Calculated properties

crystal & space group & system & method & remark & result & experimental value \\
\hline
cubic TiGeO$_4$ & No. 216 & under an applied pressure of 4.5 GPa & BLYP & without LO-TO splitting & highest optical phonon frequency at Γ 1048 1/cm & - \\
WSSe & P-6m2 & +2.4% biaxial strain in the (0001) plane & PET-MAD-S 1.6+D3(BJ) (machine-learned potential) & - & strain energy 18.76 meV atom⁻¹; mean in-plane stress σ$_∥$ (positive = tensile) 6.252 GPa & - \\
NiCu4 & R-3m & - & PET-OMat-S (machine-learned potential) & - & bulk modulus B$_0$ 155 GPa & - \\
hexagonal Ta$_5$Si$_3$ & - & - & PBE & - & crystallographic density D$_x$ 12.72 g/cm^3; nearest-neighbor distance averaged over all atoms 2.610 Å; unit-cell parameter a 7.520 Å; unit cell dimension c 5.271 Å; first-shell ⟨d⟩ at the Ta site 2.939 Å & density 13060 kg/m³, or 13.06 g/cm³ (hexagonal), a = 7.474, c = 5.225 Å (hexagonal) \\
Cd4SeSTe2 & Pm & +1.2% biaxial strain in the (001) plane & PBEsol & - & atomic volume 30.5 Å³/atom & - \\
Ti-Zn-Tl-Sn compound Ti$_{12}$Zn$_2$TlSn & #187 & - & MACE-MPA-0 (machine-learned potential) & without LO-TO splitting & highest optical phonon frequency at Γ 195 1/cm & - \\
LaB6 & Pm-3m & - & r2SCAN+D3(BJ) & - & average DOS within approximately ±0.2 eV of the Fermi level 0.120 states/eV per atom & - \\
tetragonal ZrHf$_2$SiO$_8$ & No. 119 & (001) plane strained biaxially by +1.5%, remaining dimensions unchanged & vdW-DF-cx & - & direction-averaged hole mass m$_h$ (harmonic mean) 3.879 m_e & - \\
CoFe2Ni & Pmm2 & - & MACE-MPA-0 (machine-learned potential) & - & polycrystalline shear modulus in the Voigt-Reuss-Hill approximation 57.34 GPa; Hill-averaged Young's modulus 153.9 GPa; VRH Poisson's ratio 0.342; aggregate compressional wave velocity V$_P$ 5.379 km/s; transverse acoustic velocity v$_T$ in polycrystalline form 2.637 km/s; Debye temperature Θ$_D$ from the average sound velocity 390.1 K & - \\
trigonal MoWS$_2$Se$_2$ & No. 156 & - & SevenNet-l3i5+D3(BJ) (machine-learned potential) & - & atomic volume 18.4 Å³/atom & - \\
SnPtS2Se2 & - & sheet, +2.4% biaxial strain in its plane & PW91 & - & ionization potential 5.72 eV & - \\
MnP-type FeAs & - & - & LDA & - & net magnetization 0.00 μB/atom & - \\